Calculated properties

formula & space group & case & method & distance between Au and its 4 nearest N neighbours [angstrom] & Au–N bond-stretching force constant (4 nearest N neighbours) [eV/Å²] \\
\hline
wurtzite AlN & P63mc & Au on Al's site, charge +1, 3 unpaired electrons & r2SCAN & 2.12 & 5.3 \\